[RPBE] N2H4 adsorbed on bare Ta(110), coverage 0.81 per nm², intact: length of the shortest adsorbate-to-surface N-Ta bond = 2.40 Å